DFT results

an isolated pair of neutral Ne and Mg atoms, lowest electronic state found, classical scattering by the repulsive part of the potential, by centre-of-mass energy by scalar-relativistic PBE0 (remark: not checked against measurements) -> cross section for momentum transfer at an energy of 100 eV 2.27 Å², cross section for momentum transfer at an energy of 300 eV 1.15 Å², cross section for momentum transfer at an energy of 1000 eV 0.464 Å², cross section for momentum transfer at an energy of 3000 eV 0.185 Å²
Co (P6<sub>3</sub>/mmc), free-standing [10-10] NW (diameter 0.93 nm), 28 atoms per unit cell by r2SCAN on rescaled PBEsol geometries (remark: not checked against measurements) -> per-atom excess energy E<sub>exc</sub> vs. bulk (0 K) 0.763 eV atom⁻¹, excess energy per unit nominal surface area at 0 K 2.70 J/m2